DFT results

Formula & System & Method & Remark & Solution energy relative to an isolated Ga atom [eV] \\
\hline
an extra Ga atom in amorphous SiO2 of low density & charge +1, Fermi level at mid-gap, mean over cells' lowest sites & DD-PBE0 on r²SCAN geometries & not checked against measurements; the glass is a bond-switching model & -2.34 \\